Computed values

Crystal	Space group	Method	Result
Sb4Sr3	Fdd2, no. 43	r2SCAN+rVV10	formation energy -1.0 eV/atom
CuPd2Pt3	C2/c, no. 15	r²SCAN	permittivity at 633 nm (ε1) -20; permittivity at 633 nm (ε2) 20
ReZn3Zr4	P4/mmm, no. 123	r²SCAN	mean interband ε2 from 800 to 2500 nm 28
AuSrZn	Pnma, no. 62	r²SCAN	field gradient Vzz (Sr) 1.10 ×10²¹ V/m²; field gradient's asymmetry (Sr) 0.52; quadrupole coupling size (Sr) 8.10 MHz; highest NQR line (Sr) 1.32 MHz; field gradient Vzz (Zn) 2.96 ×10²¹ V/m²; field gradient's asymmetry (Zn) 0.13
As4BrLa5	I4/m, no. 87	r2SCAN+rVV10	interband ε2 (3 eV) 6.5; interband ε2 (5 eV) 6.9
Na3NpS6U2	C2/m, no. 12	r²SCAN	states at the Fermi level per eV per atom of its element (U 6d) 0.12; states at the Fermi level per eV per atom of its element (U 5f) 0.25; states at the Fermi level per eV per atom of its element (Np 6d) 0.10; states at the Fermi level per eV per atom of its element (Np 5f) 0.025; states at the Fermi level per eV per atom of its element (S 3p) 0.020
BaIn3Sn	Cmcm, no. 63	r²SCAN	interband ε2 (0.5 eV) 48; interband ε2 (0.75 eV) 30; interband ε2 (1 eV) 24; interband ε2 (1.25 eV) 25; interband ε2 (1.5 eV) 25; interband ε2 (2 eV) 27
Au3Ca2	Immm, no. 71	r²SCAN	shear modulus 23.8 GPa; Young's modulus 64.1 GPa; Poisson ratio 0.34; density 9.65 g/cm³; hydrostatic bulk modulus 67.8 GPa; universal anisotropy index 0.69